Simulation summary

DFT (r2SCAN) gives an Au9Sn(100) slab (#12) (film thickness 18.6 Å) a calculated band gap of 0.0 eV.
DFT (PBEsol) predicts that Hf4CuZn (P4/mmm) has a density of states within about 0.2 eV of the Fermi level of 0.735 states/eV per atom, a shear modulus (Hill average) of 54.21 GPa, a Young's modulus (Hill average) of 142.0 GPa, an elastic constant C11 of 193.9 GPa, an elastic constant C12 of 81.98 GPa and an elastic constant C13 of 103.7 GPa.
hybrid DFT (HSE06) predicts that Br substituting for S in AgCu2TiS4 (I-42m) (1 in 16) has a density of states within about 0.4 eV of the Fermi level of 0.472 states/eV per atom.
rVV10 predicts that a 2D form of In3Ga3STe5 (#8) (2 monolayers) has a hole mass (harmonic mean over directions) of 2.659 m_e.
DFT (PBEsol) gives YSi2TaO8 (I-4m2) a hole mass (harmonic mean over directions) of 2.417 m_e, a shear modulus (Hill average) of 98.83 GPa, a Young's modulus (Hill average) of 257.3 GPa, an elastic constant C11 of 407.8 GPa, an elastic constant C12 of 61.25 GPa and an elastic constant C13 of 138.0 GPa.
DFT-LDA gives SnSiS3 (#161) (remark: doubtful: it includes the strain energy of another functional's geometry) an energy of mixing from Si2S3 and Sn2S3 in the R-3 structure of -43.82 meV/atom.
HISS predicts that a HfTi6Sn4(10-11) slab (#166) (film thickness 4.8 Å) has a density of states within about 0.2 eV of the Fermi level of 0.401 states/eV per atom.
hybrid DFT (HSE06) predicts that Pb7Se6Te (C2/m) has a calculated smallest direct gap of 0.781 eV.
r2SCAN+rVV10 predicts that Mg substituting for Sc in LaLuSc2O6 (Imm2) (1 in 6) has a substitution energy of 4.9 eV.
hybrid DFT (HSE06) gives Ta_Ti (12-fold site) in Ti5Se4 (#87) (substitution level 1/15) a substitution energy of 0.4 eV.
BEEF-vdW gives the (11-20) surface of Ag2Cu7 (P-31m) (6.8 Å film) (remark: doubtful) a density of states within about 0.2 eV of the Fermi level of 0.350 states/eV per atom.
PET-OMat-S+D3(BJ) (machine-learned potential) gives Hf2IrRhAs2 (#115) a shear modulus (Hill average) of 58.41 GPa, a Young's modulus (Hill average) of 156.4 GPa, an energy of mixing from HfRhAs and HfIrAs in the F-43m structure of -0.441 meV/atom, a Poisson's ratio (Hill average) of 0.339, a longitudinal speed of sound in a polycrystal of 4.456 km/s and a transverse speed of sound in a polycrystal of 2.201 km/s.